Computed values

Crystal	Symmetry	Case	Method	Remark	Result
gas-phase protonolysis TS for GeHF3 + HF → GeF4 + H2	-	singlet pathway	ωB97X-D3(BJ)	-	forming H-H bond distance 0.98 Å; Mayer bond-order index for the developing H-H bond 0.45
second transition state of Ga-N bond breaking during aqueous etching of GaN with HF (modeled by the GaF2(H2O)-NHGa(OH)2(H2O) cluster)	-	3 further explicit waters, etchant at 1 mol/L, a path on which the metal first binds the new group; at this point: Ga-N breaks and H transfer	B3LYP-D4/C-PCM	-	distance between the central Ga and the leaving N 2.871 Å; absolute value of the imaginary frequency 178 cm⁻¹
pristine copper (111) substrate	-	surface Cu atom (bonded to 9 Cu, and to Cl of the adsorbate; level with the adsorbate-free surface's top heavy atom; one of 3 alike) beside the adsorbed product of the step TaCl5 → TaCl4* + Cl*, surface concentration Γ = 1.14 nm⁻²	RPBE ΔSCF on r2SCAN+rVV10 geometries	its lab check passed, but had no case like this; the product may have lower forms	E_B(Cu 2p3/2) (E_F = 0, calibrated to one experimental line) 932.61 eV; E_B(Cu 2p3/2) − E_B(substrate Cu 2p3/2) -0.20 eV
alpha-cristobalite SiO2 (101) surface carrying 4.9 × 10¹⁴ single silanols/cm²	-	band of the O-H stretch of OH bonded to Hf and O (one mode per cell) at the reacting site after the step O-HfCl3* + H2O2 → O-HfCl2(OOH)* + HCl (earlier: HfCl4 binds at O-H and loses Cl as HCl), lateral cell size 1.6 nm²	PBEsol	not checked against measurements; the product may have lower forms	infrared intensity per cell for polarization perpendicular to the surface 44 km/mol
beta-Ga2O3	C2/m	Si–Zn complex (SiGa–ZnGa), charge +1, spin 1/2, on the Ga site with 4 O at a mean 1.84 Å and the Ga site with 4 O at a mean 1.84 Å, about C1 symmetry, nucleus: Ga with 4 O at 1.81 to 1.91 Å, 1.91 Å from the atom with the most spin	PBEsol on HSE06 geometries	the isotropic part lacks core polarization	⁶⁹Ga isotropic hyperfine coupling -55.1 MHz; ⁶⁹Ga anisotropic hyperfine parameter b (A∥ = a + 2b) -1.16 MHz
reaction AlH(CH3)2* → Al(CH3)2* + H* on Al-terminated γ-TiAl(110) precovered with 8.8 Cl per nm²	-	simulation cell of 1.37 nm² in the surface plane	optB88-vdW//rev-vdW-DF2	the same calculation in rev-vdW-DF2 missed its lab check on clean surfaces' barriers; the surface itself rearranges; the layer rearranges into a lower form than its reference; it may split as it lands; the layer has a lower arrangement that the search missed; counts from the reactant's rearranged layer; the top may be too high, as its layer is in a higher form than the reactant's; the search may have missed a lower arrangement of the layer; may include a further rebuilding of the surface; the layer is metastable	activation barrier relative to the adsorbed reactant 0.63 eV
amorphous In-Ga-Zn-O (In:Ga:Zn = 1:4:1)	-	O atom (bonded to 1 In, 2 Ga and 1 Zn at 1.92 to 2.28 Å), pristine structure from quench run 7	r²SCAN	such values missed their lab check; a learned potential made the glass; the sign means little, as η is near 1	NQCC C_Q for ¹⁷O -2.25 MHz; quadrupolar asymmetry parameter η_Q 0.98
pristine Co(0001) slab	-	band of the symmetric Co-Cl stretch of Cl bonded to three Co (mixed with the motion of the slab's own bonds; one mode per cell) at the reacting site after the step MoOCl4 → MoOCl3* + Cl*, lateral cell size 0.8 nm²	r2SCAN+rVV10	not checked against measurements; the product may have lower forms	infrared intensity per cell for polarization perpendicular to the surface 2.7 km/mol
zinc-blende GaP	F-43m	Si–vacancy complex (SiGa–VP), charge -1, spin 1/2, about C1 symmetry, nucleus: Ga with 4 P at 2.36 to 2.37 Å, 3.99 Å from the atom with the most spin	DD-PBE0 on HSE06 geometries	a lower, rearranged state exists	site spin magnetisation (Voronoi-cell integration) 0.025 electrons
reaction AlH(CH3)2* → Al(CH3)2* + H* on Al/Ni-terminated NiAl(110) precovered with 3.0 (EtCp) per nm²	-	simulation cell of 1.64 nm² in the surface plane	rev-vdW-DF2	this method missed its lab check on clean surfaces' barriers; the layer rearranges into a higher form than its reference, and a lower one may exist	activation barrier relative to the adsorbed reactant 0.18 eV; reverse barrier referenced to the products adsorbed separately 0.09 eV
V2N	P-31m	vacancy-assisted Re migration, V-site substitutional–vacancy pair, vacancy also on the V site	RPBE on r2SCAN geometries	not checked against measurements	solute–vacancy binding enthalpy at 0 K (positive when the pair is bound) 0.40 eV
interstitial O in amorphous InGaZnO4 of low density (5.53 g/cm³)	-	at a site where it rests at charge 0 as a peroxide ion, with O bonded to Zn at 2.00 Å, In at 2.16 Å, and O bonded to Zn at 2.06 Å, Zn at 2.11 Å, In at 2.28 Å, Fermi level at the conduction band minimum, against ½O2	HISS	a learned potential made the glass; not checked against measurements, and a related check on crystals missed; one site in one model	defect formation energy, q = 0 0.60 eV